{"compound": "alpha-quartz GeO2", "space_group": "P3121", "system": "As on O's site", "method": "DD-RSH-CAM", "distance from the As atom to its nearest neighbour, O (charge +1) [Å]": 1.78, "displacement of the As atom from the lattice site (charge +1) [Å]": 1.01, "distance from the As atom to its nearest neighbour, Ge (charge 0) [Å]": 2.30, "displacement of the As atom from the lattice site (charge 0) [Å]": 0.85, "distance from the As atom to its nearest neighbour, Ge (charge -1) [Å]": 2.26, "displacement of the As atom from the lattice site (charge -1) [Å]": 0.89}